{"formula": "AlZn3Ca2", "sg": "P63/mmc, no. 194", "case": "zinc-site magnesium (MgZn), site fraction 1/18", "xc": "DFT-r2SCAN", "electronic DOS in a window of about ±0.4 eV centered on the Fermi energy [states/eV per atom]": 0.377}
{"formula": "LiH3SO", "sg": "C2/m, no. 12", "xc": "rev-vdW-DF2", "atomic volume [Å³/atom]": 11.5}
{"formula": "Zn2RhTi3", "sg": "P4mm, no. 99", "case": "neutral missing titanium atom (VTi) (next to 9 Ti and 5 Zn), 24-site supercell", "xc": "DFT-PBEsol", "electronic DOS in a window of about ±0.4 eV centered on the Fermi energy [states/eV per atom]": 0.942}
{"formula": "AcPtI", "case": "Br substituting for I in a sheet, 12.5% Br", "xc": "DFT-HSE06", "ionization potential [eV]": 4.94}
{"formula": "(010) ZnCdSeTe surface", "sg": "Cc, no. 9", "case": "17.2 Å thick", "xc": "DFT-HSE06", "surface energy γ [J/m^2]": 0.28}
{"formula": "BiCdSr2Sb", "sg": "Cmc21, no. 36", "xc": "MACE-MPA-0 (machine-learned potential)", "atomic volume [Å³/atom]": 34.5}
{"formula": "Rh3Ca2P", "sg": "R-3m, no. 166", "case": "neutral missing phosphorus atom (VP), 24-site supercell", "xc": "OFR2", "electronic DOS in a window of about ±0.4 eV centered on the Fermi energy [states/eV per atom]": 0.523}
{"formula": "(100) BiZrSc surface", "sg": "P4/nmm, no. 129", "case": "10.6 Å thick", "xc": "SCAN+rVV10", "remark": "doubtful: it includes the strain energy of another functional's geometry", "surface energy γ [J/m^2]": 1.48}
{"formula": "Ir12Sn3Ge", "sg": "P-42m", "xc": "PET-OMat-S (machine-learned potential)", "Debye temperature from elastic wave velocities [K]": 269.1}
{"formula": "Zn3Pt2Sc", "sg": "P6/mmm, no. 191", "case": "neutral missing zinc atom (VZn), 36 atoms per supercell, pure elements as reference", "xc": "DFT-PBEsol", "defect formation energy [eV]": 1.18}
{"formula": "Ni5Pd3Ge4", "sg": "Pm, no. 6", "case": "palladium-site platinum (PtPd) (site 1 of 3), site fraction 1/6", "xc": "DFT-r2SCAN", "substitutional energy [eV]": 0.09}
{"formula": "Pa3P4", "sg": "I-43d, no. 220", "case": "phosphorus-site arsenic (AsP), site fraction 1/16", "xc": "OFR2", "electronic DOS in a window of about ±0.4 eV centered on the Fermi energy [states/eV per atom]": 1.423}
{"formula": "(100) Ga2In3Te5 surface", "sg": "I4/mmm, no. 139", "case": "8.6 Å thick", "xc": "DFT (LDA)", "workfunction [eV]": 4.77}
{"formula": "MgSiO3 post-perovskite", "sg": "Cmcm, no. 63", "case": "silicon-site nickel (NiSi), site fraction 1/6", "experiment": "undoped MgSiO3 (enstatite, Pbca): band gap 8.8 eV (300 K, normal-incidence specular reflectance)", "xc": "DD-RSH-CAM", "remark": "doubtful", "calculated width of the largest electronic gap close to EF [eV]": 4.830}
{"formula": "(100) GaZn3Cu surface", "sg": "Cmcm, no. 63", "case": "4.3 Å thick", "xc": "PET-OMat-S (machine-learned potential)", "surface energy γ [J/m^2]": 0.72}
{"formula": "Al2Ag2S3Te", "sg": "C2, no. 5", "case": "sulfur-site arsenic (AsS) (site 1 of 2), site fraction 1/12", "xc": "DFT-r2SCAN", "cell parameter a [angstrom]": 12.29, "b-axis lattice constant [angstrom]": 5.741, "unit-cell parameter c [angstrom]": 5.999, "average nearest-neighbor distance at the 4-coordinate dopant site [angstrom]": 2.475, "relative variation of the volume per atom [%]": 0.863}